Computed values

crystal  symmetry  case  method  remark  result
AuF3  P6322  -  WC  -  min. optical phonon freq. at Γ (imag. as negative) 92.65 cm^-1
rhombohedral TlBiF6  R-3, #148  under biaxial strain of -1.2% in the (10-10) plane  DFT-PBEsol  -  min. optical phonon freq. at Γ (imag. as negative) 70.66 cm^-1; ε∞ (isotropic average) 3.111; polarization-averaged long-wavelength refractive index 1.764
rhombohedral Hf3S  R-3c, #167  -  PET-OMat-S (machine-learned potential)  -  min. optical phonon freq. at Γ (imag. as negative) 56.50 cm^-1
cubic InLa7  Fm-3m, #225  -  PET-MAD-S 1.6 (machine-learned potential)  -  min. optical phonon freq. at Γ (imag. as negative) -41.51 cm^-1
trigonal Al3InSb4  P3m1, #156  under biaxial strain of +2% in the (11-20) plane  DFT-r2SCAN  -  min. optical phonon freq. at Γ (imag. as negative) 35.60 cm^-1
SnGe2SiO8  C2/m  -  DFT (LDA)  -  min. optical phonon freq. at Γ (imag. as negative) 155.4 cm^-1
tetragonal AgPt2Ta  I4/mmm, #139  -  DFT-r2SCAN  -  min. optical phonon freq. at Γ (imag. as negative) 114.3 cm^-1; phonon resistivity ρph perpendicular to c at T = 300 K 35.32 μΩ·cm; phonon-limited electrical resistivity ρc at 300 K 33.66 μΩ·cm; total EPC strength λ 0.211; electron mean free path (EMFP) at 300 K 11.93 nm
hexagonal CuKS  P-6m2, #187  -  DFT-PBEsol  -  min. optical phonon freq. at Γ (imag. as negative) 114.8 cm^-1; lattice contribution to the thermal conductivity normal to the c axis at 300 K 5.645 W/(m·K); c-axis component of the lattice thermal conductivity tensor at 300 K 2.172 W/(m·K)
In2AlP2As  I-4m2  -  DFT-PBEsol  -  min. optical phonon freq. at Γ (imag. as negative) 55.34 cm^-1
rhombohedral In2S3  R-3m, #166  -  r²SCAN+rVV10  -  min. optical phonon freq. at Γ (imag. as negative) -79.35 cm^-1
tetragonal W3Ta3N4  P4mm, #99  -  DFT-PBEsol  -  min. optical phonon freq. at Γ (imag. as negative) 74.61 cm^-1
Nb3SeS8  C2/m  -  rVV10  -  min. optical phonon freq. at Γ (imag. as negative) -32.08 cm^-1
hexagonal MoMnN2  P63/mmc, #194  -  DFT-PBEsol  not the ground state  min. optical phonon freq. at Γ (imag. as negative) 95.61 cm^-1
monoclinic NbWAs2P2  Cm, #8  -  PET-OMAD-S (machine-learned potential)  -  min. optical phonon freq. at Γ (imag. as negative) 132.8 cm^-1
Ba2CdSeO6  Fm-3m  -  DFT-HSE06  -  min. optical phonon freq. at Γ (imag. as negative) 87.31 cm^-1
tetragonal TaRb2FrO4  I-42m, #121  under biaxial strain of +1% in the (001) plane  DFT-r2SCAN  -  min. optical phonon freq. at Γ (imag. as negative) 10.41 cm^-1; ε∞ (isotropic average) 2.703; polarization-averaged long-wavelength refractive index 1.644; birefringence n∥ − n⊥ relative to the optic axis 0.002
rhombohedral Nb5W2  R-3m, #166  -  MACE-MPA-0 (machine-learned potential)  -  min. optical phonon freq. at Γ (imag. as negative) 121.4 cm^-1
tetragonal Ga4NP2Sb  P-4m2, #115  -  DFT-HSE06  -  min. optical phonon freq. at Γ (imag. as negative) 57.76 cm^-1
rhombohedral SrBaF2  R-3m, #166  under biaxial strain of -1.5% in the (0001) plane  DFT-r2SCAN  -  min. optical phonon freq. at Γ (imag. as negative) 75.06 cm^-1
tetragonal ZnAg2GeTe4  I-4, #82  strained +3.6% in shear between [100] and [001]  DFT-PBEsol  -  min. optical phonon freq. at Γ (imag. as negative) 28.18 cm^-1
rhombohedral Ge2S3  R-3, #148  uniaxial strain ∥ [0001]: +1%  r²SCAN+rVV10  -  min. optical phonon freq. at Γ (imag. as negative) 88.72 cm^-1
tetragonal ZnCu2GeTe4  I-4, #82  under biaxial strain of +1% in the (110) plane  PET-OMat-S (machine-learned potential)  -  min. optical phonon freq. at Γ (imag. as negative) 52.99 cm^-1
Rh2PtCuAl4  R-3m  -  PET-OMat-S (machine-learned potential)  -  min. optical phonon freq. at Γ (imag. as negative) 75.50 cm^-1
cubic InLaF6  Fm-3m, #225  -  DFT-HSE06  -  min. optical phonon freq. at Γ (imag. as negative) 26.73 cm^-1